DFT results

| formula | space group | system | functional | remark | result |
|---|---|---|---|---|---|
| Zn adatom on free-standing monolayer 2H-WS₂ | - | - | rev-vdW-DF2 | not checked against measurements | binding energy of the free neutral atom to the sheet (positive if bound) 0.15 eV |
| single Co adatom on the Al(111) surface whose outermost layer is one-quarter Ag | - | - | DFT (PBEsol) | not checked against measurements; the adatom is metastable, as it's lower once it enters or rearranges the surface; functionals disagree on its spin; the added element's arrangement is assumed | hopping diffusion barrier in the easiest direction 0.705 eV; barrier for exchange with a surface atom 0.381 eV |
| Ge wet-etch step modeled by Ge-Ge cleavage of the GeH₂(GeH₃)-GeH₃ cluster with HF in water | - | no added explicit waters, c(etchant) = 1 mol dm⁻³, adduct-free direct pathway | ωB97M-V/SMD//B3LYP-D4 | this method missed its lab check; ωB97M-V's barriers for Ge and SiGe are far above those from measured etch rates | gas-phase electronic part of the Gibbs energy barrier at 25 °C 234.0 kJ/mol; continuum solvation part of the Gibbs energy barrier at 25 °C -64.2 kJ/mol; zero-point part of the Gibbs energy barrier at 25 °C -3.9 kJ/mol; thermal enthalpy part of the Gibbs energy barrier at 25 °C -1.0 kJ/mol; entropic (-TΔS) part of the Gibbs energy barrier at 25 °C 28.8 kJ/mol |
| MoO₂Br₂* → MoO₂Br* + Br* on Mo(321) with 6.3 × 10¹⁴ Br atoms/cm² present beforehand | - | simulation cell of 1.11 nm² in the surface plane | rev-vdW-DF2 | the saddle has no imaginary mode on a rigid slab; the layer rearranges into a higher form than its reference, and a lower one may exist | Mo-Br distance in the transition state (breaking bond) 3.53 Å; net Bader charge on the adsorbate in the transition state -1.98 e; zero-point correction to the forward barrier -0.01 eV |
| H-passivated Ge(111), one H per top Ge, with 7.2 nm⁻² O added by adsorption | - | removal of one surface atom as Ge(g), lateral cell area of 1.25 nm² | rev-vdW-DF2//r2SCAN+rVV10 | not checked against measurements; an upper bound | removal energy (at the easiest site found, with any ligands taken from the surface) 5.13 eV |
| elemental silicon-I | - | Oᵢ-N_Si, N↑ − N↓ equivalent to 0 μB at q = +1 and 1 μB at q = 0 | hybrid DFT (HSE06) | one vibration describes it poorly; such values missed their lab check | Huang Rhys factor (charge +1, from the geometry of charge 0) 9.2; effective phonon energy (charge +1, along the +1/0 configuration coordinate) 32 meV; Huang Rhys factor (charge 0, from the geometry of charge +1) 27; effective phonon energy (charge 0, along the +1/0 configuration coordinate) 21 meV |
| monoclinic HfO2 | P21/c | W on Hf's site next to interstitial H, charge 0, spin 1/2, about C1 symmetry, nucleus: O with 1 W at 2.01 Å, 2 Hf at 2.05 to 2.14 Å and 1 H at 2.18 Å, 2.01 Å from the atom with the most spin | PBEsol on HSE06 geometries | - | isotropic ¹⁷O hyperfine coupling a 3.65 MHz; axial ¹⁷O hyperfine coupling b (A∥ = a + 2b) -6.93 MHz; quadrupole coupling eQVzz/h of ¹⁷O -2.59 MHz; net spin on the atom (in its Voronoi cell) 0.057 electrons |
| amorphous Ga-Zn-O with Ga:Zn = 1:2 | - | O atom (neighbours Ga at 1.84 Å (which has 4 O), Zn at 1.89 Å (4 O), Zn at 1.94 Å (4 O)), pristine structure from quench run 5, 1 eV line broadening, absolute energy scale set by the measured peak of ZnO | r2SCAN with a full core hole | such values missed their lab check; a learned potential made the glass | onset of the O K-edge absorption (where the cross-section reaches 0.25 Mb) 532.34 eV; centroid of the O K-edge absorption (over 528 to 548 eV) 538.51 eV; peak energy of the O K-edge absorption (1st of 3 peaks) 534.5 eV; peak energy of the O K-edge absorption (2nd of 3 peaks) 536.4 eV; peak energy of the O K-edge absorption (3rd of 3 peaks) 542.6 eV |
| amorphous indium gallium zinc oxide with an atomic ratio of In:Ga:Zn = 3:2:1 | - | O atom (bonded to 2 In and 2 Ga at 1.94 to 2.27 Å), quenched sample no. 4, free of defects | HSE06 on r2SCAN geometries | such values missed their lab check; a learned potential made the glass | quadrupole coupling C_Q of ¹⁷O 1.89 MHz |
| Ga-doped polar orthorhombic Hf₀.₅Zr₀.₅O₂ (Pca2₁) with Ga on 12.5% of cation sites and charge-compensating vacancies on 3.12% of O sites | - | (001) film, +2% biaxial strain, one Hf₁₄Zr₁₄Ga₄O₆₂ SQS, lowest-barrier unconstrained switching path found, 32 f.u. | DFT-LDA | not checked against measurements; the polar phase is strongly distorted | switching barrier 57.2 meV per formula unit |
| hydroxylated rutile SnO2(110), with 4.7 terminal OH and 4.7 bridging OH per nm² | - | ordered monolayer of the aminosilane C12H29NSi (O-H* + R-SiMe2(NMe2) → O-SiMe2R* + HNMe2, R = octyl), molecules packed at 3.11 per nm², 2 to a cell | BEEF-vdW on rev-vdW-DF2 geometries | this kind of calculation missed its lab check; sensitive to the slab's thickness; such changes were mostly too negative | change in work function on coating (the step in the vacuum level, with no band bending) -0.38 eV |
| missing O atom near the interface of amorphous HfO₂ with amorphous SiO₂ | - | at a depth of 2.0 Å in amorphous HfO₂ from interface 1 | HISS | one site in one model; a metastable level in HSE06; a nearby site is lower; a lower state of another sort isn't counted; the same calculation in HSE06 missed its lab check | transition level above valence band of amorphous HfO2 (+1/0) 4.38 eV |
| wurtzite aluminium nitride | P6₃mc, #186 | Va_N-Mg_Al, charge -1, spin 1/2, about Cs symmetry, nucleus: Al with 3 N at 1.90 Å, with the most spin | DD-PBE0 on HSE06 geometries | - | net spin on the atom (in its Voronoi cell) 0.275 electrons |
| 4H-SiC(0001):H (1 ML H on the top Si layer) after substitution of 1.0 H nm⁻² by I | - | lateral cell area of 0.98 nm² | HSE06//r2SCAN+rVV10 | on the hexagonally stacked one of this polytype's two terraces; r2SCAN+rVV10 missed its lab check on level shifts | shift of the vacuum level from the unmodified surface (against the potential deep in the slab) 0.15 eV |
| (CH₃)₃CNH₂* → CH₃C(CH₂)(CH₃)NH₂* + H* on Ir(111) precovered with 7.8 NH/nm² | - | simulation cell of 1.03 nm² in the surface plane | optB88-vdW//rev-vdW-DF2 | the same calculation in rev-vdW-DF2 missed its lab check on clean surfaces' barriers; the layer has a lower arrangement that the search missed; the barrier may be too high, as the path starts above the reactants' lowest state; the layer rearranges into a higher form than its reference, and a lower one may exist | activation barrier from the adsorbed reactant 1.75 eV; energy of the transition state relative to the gas-phase reactant 1.00 eV |
| low-density amorphous InGaZnO₄ (5.53 g/cm³) | - | O atom (bonded to 1 In, 1 Ga and 2 Zn; 3.02 Å from the defect) at an O vacancy with one H 2.2 Å away (charge -1; as H on metal; the missing O was bonded to 2 In and 1 Ga; the metals nearest to the vacant site are In at 1.4 Å, In at 1.9 Å, Ga at 2.9 Å, Zn at 3.0 Å and Ga at 3.1 Å) | LAK on r2SCAN geometries | such values missed their lab check; a learned potential made the glass; it may ionize in a larger cell; metals trap two of the electrons, and in HSE06 such forms are almost never as stable as charge +1 | quadrupole coupling C_Q of ¹⁷O -3.31 MHz |